Computed values

With DFT-LDA, we obtain for an Al atom occupying a Sn lattice site (site 5 of 5) in Sn₅Rh₃Y₂ (P2₁, #4) (site fraction 1/20) (remark: doubtful: it includes the strain energy of another functional's geometry) a substitution energy of 0.11 eV.

With GGA-PBEsol, we obtain for cobalt phosphoselenide (P2₁/c, #14) a shear modulus (Hill average) of 107.9 GPa, a Young's modulus (Hill average) of 262.4 GPa, a Poisson's ratio (Hill average) of 0.216, a longitudinal speed of sound in a polycrystal of 6.782 km/s, a transverse speed of sound in a polycrystal of 4.083 km/s and an elastic Debye temperature of 552.0 K.

With HSE, we obtain for the AlCo₂Si(110) surface (P4/mmm, #123) (d_slab = 7.6 Å) (remark: doubtful: it includes the strain energy of another functional's geometry) a surface energy of 2.20 J/m².

With r²SCAN, we obtain for a Sn atom occupying a Ga lattice site (site 3 of 3) in Ga₇P₆As (R3, #146) (site fraction 1/14) a lattice constant a of 10.32 Å, a lattice constant c of 9.552 Å, a mean distance from the doped site to its 4 nearest neighbours of 2.541 Å and a change in volume per atom of 1.867 %.